- LuTi5Pt5AuGe6 (space group R3m): r2SCAN meta-GGA magnetic moment 0.0 μB per atom
- LuNi4Si (space group Cmmm): r2SCAN meta-GGA magnetic moment 0.0 μB per atom
- Ta4SiB5 (space group Cmcm): r2SCAN meta-GGA magnetic moment 0.0 μB per atom
- Cu2CoMnO4 (space group P2/m): r²SCAN+U magnetic moment 0.0 μB per atom
- PaTe3 (space group P2_1/m): optB86b-vdW magnetic moment 0.0 μB per atom
- ScTe2 (space group P-3m1): DFT-LDA magnetic moment 0.0 μB per atom
- SrO (strontia) (space group P4/mnc): r2SCAN meta-GGA magnetic moment 0.0 μB per atom
- BaPaW2N6 (space group P4/mmm): r2SCAN meta-GGA magnetic moment 0.0 μB per atom